With rev-vdW-DF2, we obtain for the CH3CHO adsorbate on Ru(10-15) a smallest bond length between C of the adsorbate and Ru of the surface of 2.18 Å, a smallest bond length between H of the adsorbate and Ru of the surface of 1.89 Å, a smallest bond length between O of the adsorbate and Ru of the surface of 1.95 Å, a maximum C-H bond length within the adsorbate of 1.19 Å, a d_C–C of the adsorbed species of 1.49 Å and a C–O bond length in the adsorbate of 1.36 Å.